Formula & Space group & Functional & Result \\
\hline
RbMgVI6 & C2 & r2SCAN+U+rVV10 & magnetic moment 0.22 μB/atom \\
NiHfSi & Pnma & r2SCAN meta-GGA & average Bader charge of Hf 1.59 e; average Bader charge of Ni -0.65 e; average Bader charge of Si -0.94 e \\